First-principles data

Ba7Ti6Si(BO3)14 (R-3c) was studied in r2SCAN+rVV10, where its formation energy equals -3.07 eV/atom.
Within r2SCAN meta-GGA, Mn2AlSi (I4/mmm) is found to have a net magnetic moment of 0.00 μB/atom.
MgScN (P4/nmm) was studied in r2SCAN meta-GGA, where its net magnetic moment equals 0.00 μB/atom.
NiRh2Sb3 (R-3c) was studied in r2SCAN+rVV10, where its volume equals 18.4 Å³/atom.
HoCoFeCl7 (C2/m) was studied in r2SCAN+U+rVV10, where its formation energy equals -1.72 eV/atom.
Within HSE06 hybrid DFT, Li8Mn3Si4O15 (Cm) is found to have a computed least direct gap of 2.72 eV, a density of 2.98 g/cm³ and an energy above competing phases of 47 meV/atom.
Within r2SCAN meta-GGA, Be6SiC4 (R3m) is found to have a shear modulus of 184 GPa and a Young's modulus of 418 GPa.
La4Y2O9 (C2/m) was studied in r2SCANh, where its computed band gap equals 4.75 eV.
Ba2GaSbO6 (Fm-3m) was studied in r2SCAN meta-GGA, where its volume equals 13.1 Å³/atom.
Within r2SCAN+DMFT at 600 K with a fixed double counting, Ti2NbMn4Al (P4/mmm) (double counting: fixed, bands: r2scan, kelvin: 600) is found to have a magnetic ions' share of the states at the poorer edge of the gap by DMFT, taken as 0 if there is no gap or a wide band sets it of 0.00 %.
Within r2SCAN+U, Mn(SO4)F (C2/c) is found to have a lead of the best altermagnetic order over the best other of -16.3 meV per magnetic atom.
Within r2SCAN+U, Mg7VO8 (Pmmm) is found to have a gain of a spin spiral over the lowest collinear order of 0.0 meV per magnetic atom, an angle from collinear of the spiral's nearest spins that turn of 0.00 ° and a twist of the spin spiral of 0 ° per nm.
Sc4Zr5S9 (P-6m2) was studied in the RPA on a reaction (on r2SCAN's orbitals, with some energies from r2SCAN+rVV10) (remark: from its rivals), where its mean voltage with Li down to 0.05 V by the RPA equals 0.39 V.
Mg2Sc2Se5 (C2/m) was studied in r2SCAN+rVV10, where its volume equals 22.4 Å³/atom.
CaNi3GeO8 (R-3m) was studied in r2SCAN meta-GGA, where its net magnetic moment equals 0.00 μB/atom.
Mn3FeV2F12 (P-1) was studied in r2SCAN+U, where its density equals 4.02 g/cm³ and its energy above competing phases equals 11 meV/atom.